LiLaCoAl$_2$ (P4/mmm) was studied in LDA, where its near-Fermi-level density of states (DOS, window half-width ≈ 0.2 eV) equals 0.523 states/eV per atom.
Within HLE17, BaTiO$_3$ (Amm2) (shear strain of +2.25% between the [100] and [001] directions) is found to have a calculated smallest valence-to-conduction band gap at the same k-point of 2.954 eV. When unstrained BaTiO3 (tetragonal, P4mm) is measured, the smallest direct gap is 3.05 eV (single crystal, 298 K, from k^2 extrapolation, optical absorption edge).
Within mBEEF, Mg$_2$SbAsO$_6$ (Cmcm) is found to have an E$_f$ of -2.2 eV per atom.
Within r²SCAN, CdV$_2$O$_6$ (Amm2) (remark: doubtful) is found to have a hole effective mass (harmonic mean over directions) of 2.001 m₀.
Within rev-vdW-DF2, TiW$_2$Sb (P4$_2$/mmc) is found to have a volume of 17 Å^3/atom.
Within optB88-vdW, TiNb$_2$Ga (P4$_2$/mmc) is found to have a near-Fermi-level density of states (DOS, window half-width ≈ 0.2 eV) of 1.369 states/eV per atom.
Within PBEsol, Hg$_2$SnGeP$_4$ (I-4) (with the lattice vectors of Hg$_2$SnGeAs$_4$) is found to have a lowest optical-branch frequency at the BZ center (negative for an imaginary mode) of 38.31 1/cm.
Within PET-OMAD-S (machine-learned potential), Ni3N (P6322) (+1.2% biaxial strain in the (10-10) plane) is found to have a lowest optical-branch frequency at the BZ center (negative for an imaginary mode) of 150.1 1/cm.
Within PBEsol, Ag$_2$CdGeSe$_2$Te$_2$ (Fmm2) is found to have a volume of 28 Å^3/atom.
Within HISS, IrCuAl2 (Fm-3m) (remark: without LO-TO splitting) is found to have a top zone-centre optical mode of 323 1/cm.
NaAg$_2$BiBr$_6$ (R3) was studied in PBEsol, where its effective mass of electrons equals 1.25 m₀.
MgIn$_2$Se$_4$ (I-42m) (biaxial ε$_∥$ = -0.8%, (110) plane) was studied in PET-MAD-S 1.6 (machine-learned potential) (remark: without LO-TO splitting), where its top zone-centre optical mode equals 292 1/cm.
Within r²SCAN, Ba$_2$Zn$_4$Bi$_3$P (C222) (biaxial ε$_∥$ = +3%, (001) plane) is found to have a lowest optical-branch frequency at the BZ center (negative for an imaginary mode) of 27.75 1/cm.
Within HSE06, Ta$_3$W$_2$Mo (Cmm2) is found to have a calculated electronic band gap of 0.0 eV.
Within DD-r2SCANH, AuAlS$_2$ (Pccm) is found to have a calculated smallest valence-to-conduction band gap at the same k-point of 2.965 eV.
RbY2InS4 (P-6m2) was studied in PBEsol, where its lowest optical-branch frequency at the BZ center (negative for an imaginary mode) equals 43.49 1/cm, its mean clamped-ion dielectric constant equals 6.568, its direction-averaged n(0) equals 2.563 and its Δn (n$_e$ − n$_o$) equals -0.162.